DFT results

CaLa2O4 (Fd-3m) by r2SCAN meta-GGA → formation energy from the elements -3.39 eV per atom
Nb3Pt2Ta3 (Pmm2) by r2SCAN meta-GGA (remark: doubtful) → electron-phonon coupling strength λ 1.557, electronic mean free path ℓ at 300 K 0.835 nm
La2SbSe (R-3m), on the lattice of La2AsSe by r2SCAN meta-GGA → density of states within about 0.2 eV of the Fermi energy 0.393 states/eV per atom, Fermi-surface average of vF 6.145 10⁵ m/s, intraband plasma frequency ωp (isotropic average) 3.961 eV, intraband plasma frequency ωp (E ∥ ab) 3.834 eV, free-carrier plasma energy in the c direction 4.204 eV, ρ × λ (directional average) 20.95 10⁻¹⁶ Ω m²
Al8HfY3 (P3m1) by BEEF-vdW → formation energy from the elements -0.49 eV per atom
Au2InTa2 (I4/mmm) by GGA-PBEsol → wavenumber of the lowest-lying optical phonon at the Brillouin zone centre (negative if imaginary) 63.89 cm⁻¹
Cu3Ir (I4/mmm) by HSE06 hybrid DFT → density of states within about 0.2 eV of the Fermi energy 0.257 states/eV per atom, Fermi-surface average of vF 3.166 10⁵ m/s
KY2NbO6 (R3) by DFT-LDA → average electron effective mass 3.55 m_e
Se2V (P63mc) by HSE06+D3(BJ) → computed band gap 0.00 eV
GaInSe3TeZn (P1) by rMGGAC → average electron effective mass 0.22 m_e
As3Ga4InN2 (R3m) by r2SCAN meta-GGA → density of states within about 0.2 eV of the Fermi energy 0.077 states/eV per atom
N3TaV2 (P31m) by GGA-PBEsol → computed band gap 0.00 eV
AgCuSe4SiZn (I-4) by r2SCAN meta-GGA → atomic volume 22.6 Å^3/atom
BaGe2MgPt (I-4m2) by HSE06 hybrid DFT (remark: without LO-TO splitting) → highest Γ-point phonon frequency 274 cm⁻¹
Ag5Pd (Cmmm), +2.4% biaxial strain in the (100) plane by GGA-PBEsol → density of states within about 0.2 eV of the Fermi energy 0.289 states/eV per atom, E_strained − E_unstrained 5.793 meV/atom, half-trace of the in-plane stress tensor (compression negative) 2.159 GPa
MgPb3Se2Te2 (R3m), +1% biaxial strain in the (10-10) plane by HSE06 hybrid DFT → atomic volume 30.1 Å^3/atom
cubic BaO3Zr (Pm-3m), -2% uniaxial strain along [001] by GGA-PBEsol → computed Eg^dir 3.241 eV [experiment: unstrained BaO3Zr (cubic perovskite, Pm-3m): smallest direct gap 5.3 eV (Gamma-Gamma)]
GeS2 (Pnnm) by r²SCAN50 → computed Eg^dir 3.132 eV
NbV2Zn3 (C2/m) by r2SCAN meta-GGA → atomic volume 14.2 Å^3/atom
KLiZnTe2 (P3m1) by MVS → computed band gap 2.05 eV
In4N2AsSb (Pmm2) by vdW-DF → atomic volume 25.0 Å^3/atom
At3Ba4H4I (I4mm) by r2SCAN meta-GGA → lattice parameter a 6.757 angstrom, lattice parameter c 16.08 angstrom, mass density 5.926 g/cm³, mean nearest-neighbour distance 3.025 angstrom
AlMnRu2 (R-3m) by DFT-LDA (remark: doubtful: it includes the strain energy of another functional's geometry) → formation energy from the elements -0.31 eV per atom
GaSe2Y3 (Immm) by HSE03 → bulk modulus B 72 GPa
Br5INa2Pt (P1) by PET-MAD-S 1.6+D3(BJ) (machine-learned potential) → formation energy from the elements -1.18 eV per atom
inverse spinel O4SnZn2 (Imma) by r2SCAN meta-GGA → atomic volume 11.6 Å^3/atom
Ba2CaScSb2 (P-4m2) by HISS → stiffness matrix element C33 24.25 GPa, stiffness matrix element C44 7.41 GPa, isotropic Poisson ratio (VRH) 0.246
S5TeZn6 (Cm), +2% uniaxial strain along [010], other dimensions held by GGA-PBEsol → wavenumber of the lowest-lying optical phonon at the Brillouin zone centre (negative if imaginary) 46.74 cm⁻¹
Zn2CdS2Se (P3m1) by r2SCAN meta-GGA → mass density 5.815 g/cm³, mean nearest-neighbour distance 2.601 angstrom, lattice parameter a 3.719 angstrom, lattice parameter c 9.207 angstrom, average Zn-site bond length (6 nearest neighbors) 2.587 angstrom
L12 Al3Mg by mBEEF → density of states within about 0.2 eV of the Fermi energy 0.331 states/eV per atom
HgNa2S2 (I4/mmm) by r2SCAN meta-GGA → total (electronic + ionic) dielectric constant 6.5
CTaTi2 (P63/mmc) by MACE-MPA-0 (machine-learned potential) → atomic volume 14.1 Å^3/atom
Cd3MgSe4 (P-43m), on the lattice of MgCd3S4 by B3PW91 → computed Eg^dir 2.728 eV